First-principles data

Within r2SCAN+U, almandine (Fe₃Al₂Si₃O₁₂) (remark: the magnetic order is undecided) is found to have a maximum local magnetic moment of 3.56 μB, a saturation magnetic polarisation J_s of 0.00 T and an energy of the lowest non-ferromagnetic order relative to the ferromagnetic state of -2 meV per magnetic atom.